crystal & system & theory & remark & change in polarization across the wall, with oxygen staying in its cation tetrahedron [μC cm⁻²] \\
\hline
180-degree domain wall lying in (110) in ferroelectric Pca21 Zr$_{0.75}$Hf$_{0.25}$O$_{2}$ & with the tetragonal pattern kept and the polar layers shifted by half a cell, cations ordered with one Hf in each 12-atom cell & r2SCAN meta-GGA & not checked against measurements & 103.6 \\